SiHF$_{2}$ on the Si-terminated (111) surface of C54-phase TiSi$_{2}$; optB88-vdW//rev-vdW-DF2 (remark: the same calculation in rev-vdW-DF2 missed its lab check); ΔE$_{form}$ with HF, SiH$_{4}$ and H$_{2}$ gases as the energy reference: -3.00 eV
interstitial H near SiO$_{2}$ on the (0001) and (000-1) faces of 4H-SiC, 1.6 Å into the amorphous SiO2 from interface 1, the Si face, (0001), of 4H-SiC against SiO2, bonded to 1 O at charge +1, bonded to 1 Si at charge -1, Fermi level at the VBM of 4H-SiC, against H2 molecules; r²SCAN (remark: one site in one model; not checked against measurements); ΔE$_{f}$, charge state +1: -0.50 eV